Simulation summary

DFT (r2SCAN) run on clean GaN(10-10) surface, recoil ejection of N from the surface, kick 50° from the outward normal at a random open azimuth to the N atom, which has 3 N-Ga bonds to the surface and is outermost, 0.99 nm² cell at 0 K finished: mean length of its N-Ga bonds to the surface (before the kick) = 1.86 Å, atoms-in-molecules (AIM) charge on the kicked N before the impulse = -1.52 e, mean Bader charge on the bonded Ga neighbors before the kick = 1.58 e